Computed values

tetragonal UAu2B2C [I4/mmm] | MACE-MPA-0 (machine-learned potential) | compression modulus 167 GPa
Y3ScGa4O12 [Pm] | MACE-MPA-0 (machine-learned potential) | compression modulus 179 GPa